Calculated properties

Within r²SCAN+D3(BJ), C6H2Br2N2O (P212121) (P = 4 GPa) is found to have a maximum distance from N to its first-shell neighbors of 1.363 angstrom and a volume change of -16.69 %. C6H6N4O2 (P-1) (biaxial ε∥ = +2%, (100) plane) was studied in r²SCAN+D3(BJ), where its maximum distance from N to its first-shell neighbors equals 1.338 angstrom and its strain along the (100) plane normal equals -1.276 %. C10Br8N2 (P21/c) (P = 1 GPa) was studied in r²SCAN+D3(BJ), where its maximum distance from N to its first-shell neighbors equals 1.174 angstrom and its volume change equals -7.714 %. C6H12N2O4 (P-1) (P = 1 GPa) was studied in HSE06+D3, where its maximum distance from N to its first-shell neighbors equals 1.051 angstrom and its volume change equals -4.035 %. Within r²SCAN+rVV10, Si2H7NS (Cc) (biaxial ε∥ = +0.75%, (001) plane) is found to have a maximum distance from N to its first-shell neighbors of 1.048 angstrom and a strain along the (001) plane normal of -0.209 %. beta-Y2NCl3 (C2/m) (-1.2% uniaxial strain parallel to [010]) was studied in r2SCAN, where its maximum distance from N to its first-shell neighbors equals 2.277 angstrom and its average Poisson strain equals 0.434 %. Within r²SCAN+D3(BJ), C2CuN2Se2 (C2/m) (P = 1 GPa) is found to have a maximum distance from N to its first-shell neighbors of 1.161 angstrom and a volume change of -4.183 %. Within HSE06+D3, C6N12O16 (P21/c) (P = 1 GPa) is found to have a maximum distance from N to its first-shell neighbors of 1.402 angstrom and a volume change of -6.225 %.